| compound | space group | functional | result |
|---|---|---|---|
| SrCoCmO4 | I4mm | r2SCAN+U | distance to the next valence band of its spin 0.00 eV |
| CuBr2·4H2O | P21/c | r2SCAN+rVV10 | distance to the next valence band of its spin 0.00 eV |
| orthorhombic AgCrTiSe4 | #46 | DFT (r2SCAN) | distance to the next valence band of its spin 0.01 eV |
| monoclinic FeTi2O2(PO4)2 | #14 | r2SCAN+U | distance to the next valence band of its spin 0.00 eV; distance to the valence top of the other spin 1.10 eV |